Calculated properties

r²SCAN + defect scattering theory predicts that O_i-V_Ni in Al3Ni [Pnma] (remark: not checked against measurements) has a Δρ0,avg/c in the dilute limit of 38.8 μΩ cm per at.%, a dρ_0,a/dc (c → 0) of 43.2 μΩ cm per at.%, a specific residual resistivity along the b axis (dilute limit) of 30.4 μΩ cm per at.% and a Δρ0,c per at.% in the dilute limit of 42.8 μΩ cm per at.%.
PBEsol + defect scattering theory gives an added Ar atom in CoSi2 [Fm-3m] (having taken the site of one Co, which it pushed off) (remark: not checked against measurements; less reliable, as a host atom has left its site; probably only metastable against splitting into two defects) a dilute-limit defect resistivity per at.% of 25.3 μΩ cm per at.%.